compound  theory  E − E$_{initial}$ [eV]
HfO2: monoclinic HfO2 with 1 Ag, 1 C, 1 O and 1 H added, in charge state +2, structure 53a1da  Ours   (PBEsol)  -6.25
Si: the Si(001) surface with 3 N and 2 H added, structure 59ba16  DFT-r2SCAN  -0.80
SiO2: α-quartz with 2 H added, in charge state +2, structure 267abf  Ours   (PBEsol)  -0.85
AlN: AlN with 1 Sc and 2 H added, and 1 Al removed, in charge state +2, structure cb8990  DFT-r2SCAN  -0.51